Computed values

Task: estimate the hybrid DFT (HSE06) result for the neutral Sn_Si defect (site 5 of 12) in ordered Sn₀.₁₈₇₅Ge₀.₀₆₂₅Si₀.₇₅ (space group Cm) (32-atom supercell, elemental reference states) (remark: doubtful: it includes the strain energy of another functional's geometry).
Answer: E_f 0.7 eV